Simulation summary

We ran r²SCAN on rhombohedral Nb2GaC [No. 160] (remark: doubtful) and found that its lattice parameter c is 20.59 Å.